First-principles data

At the r2SCAN+rVV10 level, HfCp(NMe2)3 adsorbed on bare hexagonal La2O3(0001) (coverage 0.83 per nm², intact) shows a shortest interfacial N-La bond, adsorbate N to substrate La of 2.72 Å, a shortest interfacial Hf-O bond, adsorbate Hf to substrate O of 2.06 Å, a maximum change in Hf–N bond length upon adsorption of 0.141 Å, a maximum change in Hf–C bond length upon adsorption of 0.119 Å and a maximum change in C–N bond length upon adsorption of 0.016 Å.